Computed values

[r2SCAN with HSE06 band edges] Ca6HfO8 in Fm-3m, Al_{Hf} center: N_unpaired (q = +1) = 0.00, N_unpaired (q = 0) = 1, N_unpaired (q = -1) = 0.00